Simulation summary

[PBEsol] cubic MnCo2Sn (Fm-3m), copper substitutional on cobalt (Cu_Co), 1 in 16: substitution energy = 0.71 eV
[r2SCAN] FeNiGa2 (P4/mmm), Zn substituting for Fe, 1 in 8 (remark: doubtful: the cells may be in different spin or electronic states, so their differences needn't come from the stated change): substitution energy = -1.05 eV